First-principles data

amorphous InGaO_x (In/Ga = 1/2), H atom (of a hydroxyl; nearest O at 0.971 and 2.54 Å; its O has Ga at 1.93 Å (which has 5 O), In at 2.41 Å (7 O)) at interstitial H (charge +1; as a hydroxyl; nearest metals Ga at 2.3 Å, In at 2.7 Å, Ga at 3.1 Å, In at 3.3 Å and Ga at 3.3 Å) by LAK on r2SCAN geometries (remark: such values missed their lab check, which had only other elements; a learned potential made the glass) -> nuclear quadrupole coupling constant C_Q of ²H 0.288 MHz, quadrupole asymmetry parameter η 0.08
amorphous indium gallium zinc oxide with an atomic ratio of In:Ga:Zn = 4:1:1, H atom (neighbours In at 1.86 Å (which has 5 O), In at 1.89 Å (5 O); nearest O at 2.33 and 2.45 Å) at an O vacancy with one H 4.1 Å away (charge -1; as H on metal; the missing O was bonded to 3 In and 1 Ga; the metals nearest to the vacant site are In at 1.6 Å, In at 1.7 Å, In at 2.5 Å, In at 3.3 Å and In at 3.4 Å) by LAK on r2SCAN geometries (remark: such values missed their lab check, which had only other elements; a learned potential made the glass; it may ionize in a larger cell; metals trap two of the electrons, and in HSE06 such forms are almost never as stable as charge +1) -> nuclear quadrupole coupling constant C_Q of ²H 0.053 MHz, quadrupole asymmetry parameter η 0.57